Computed values

| crystal | symmetry | case | theory | remark | result |
|---|---|---|---|---|---|
| monoclinic CsNa₃S₂ | C2/m, monoclinic | - | r2SCAN meta-GGA | - | CBM effective mass 0.36 m_e |
| hexagonal HfNi₂Sb | P6₃/mmc, hexagonal | biaxially strained by +1.5% in the (11-20) plane | DFT (PBE) | - | (11-20) out-of-plane strain -1.486 % |
| GeSb₂Se₂Te₂ | - | nanosheet | DFT-LDA | doubtful: the gap is so narrow that the bands may be crossed or inverted | calculated band gap 0.14 eV |
| rhombohedral Na₂Sn₂O₃ | R-3m, rhombohedral | - | DFT-LDA | - | cell volume per atom 16.9 Å³/atom |
| hexagonal NbW₂CN₂ | P-6m2, hexagonal | biaxially strained by -2.4% in the (0001) plane | DFT (PBE) | - | calculated band gap 0.00 eV |
| rock-salt ScS | Fm-3m | - | DFT-LDA | - | N(E) within ~0.2 eV of E_F 0.509 states/eV per atom; Fermi-surface average of v_F 7.472 10⁵ m/s |
| NaLiAu2Ge2 | Imm2 | +2.4% biaxial strain in the (100) plane | PBE+D3 | - | N(E) within ~0.2 eV of E_F 0.265 states/eV per atom |
| hexagonal MoReS₄ | P-6m2, hexagonal | - | rev-vdW-DF2 | - | mass per unit volume 6.426 g cm⁻³; average distance from each atom to its closest neighbor 2.408 angstrom; unit-cell parameter a 3.176 angstrom; c-axis lattice parameter 12.14 angstrom; avg. NN distance at the S site (3 neighbors) 2.408 angstrom |